Pd2Ca2Sb(120) surface in Fdd2, orthorhombic
functional: r2SCAN
surface energy: 0.83 J/m^2

Co3Mn5(100) surface in Im-3m, cubic
functional: r2SCAN
surface energy: 2.20 J/m^2

Ba2CaSi4B2O14 in I-42m, (001) surface
functional: r2SCAN
remark: may be polar
surface energy: 1.24 J/m^2

W7Ta(310) surface in Im-3m, cubic
functional: r2SCAN
surface energy: 4.01 J/m^2